Calculated properties

Within r²SCAN, BaFe2N4O14 in C2/c is found to have a density of states within about 0.4 eV of the Fermi level of 0.177 states/eV per atom, a spin polarisation near the Fermi level of -4.76 % and a largest spin moment on one atom of 3.749 μB. Within r²SCAN, Ti2V4Pd3 in Fmm2 ([010]–[001] shear strain: +3%) is found to have a mean distance to the nearest neighbour of 2.560 Å, a shortest distance from V to its first shell of neighbours of 2.475 Å and a longest distance from V to its first shell of neighbours of 3.125 Å. C6H6N2OS2 in P21 (at 2 GPa) was studied in SevenNet-0+D3(BJ) (machine-learned potential) (remark: doubtful: it relaxed to a cell whose proportions differ from the given one's by over 8%), where its lowest optical phonon at the zone centre (negative if imaginary) equals 62.06 cm⁻¹. Nb3Ru4In in R-3m ((0001) in-plane biaxial strain of +0.75%) was studied in LDA, where its calculated band gap equals 0.00 eV. Within PBEsol, strontium orthovanadate in C2/m (remark: doubtful: it relaxed to a cell whose proportions differ from the given one's by over 8%) is found to have a hole mass (harmonic mean over directions) of 2.016 m_e. Sn3Mo2SSe9 in P3m1 was studied in r2SCAN+rVV10, where its volume equals 23.6 Å³/atom. Au7AgCoSn3 in Imm2 was studied in optPBE-vdW (remark: doubtful), where its net moment equals 0.09 μB/atom. Y3Lu3Al2N in Fmm2 was studied in HISS, where its density of states within about 0.2 eV of the Fermi level equals 0.692 states/eV per atom. Mo2ZrSnS8 in P2/m was studied in HSE06, where its calculated band gap equals 0.00 eV. Within rVV10, C28H16N2 in C2/c ([010]–[001] shear strain: +3.6%) (remark: doubtful: the cell isn't fully relaxed) is found to have a hole mass (harmonic mean over directions) of 4.405 m_e, an energy relative to the unstrained cell of 0.128 meV/atom and a shear stress of 0.068 GPa. Within SevenNet-0 (machine-learned potential), Sc4Ag2AuAl in R-3m is found to have a bulk modulus of 79 GPa. Within AM05, Sr2Hg2As3 in C2/m is found to have a calculated band gap of 0.00 eV.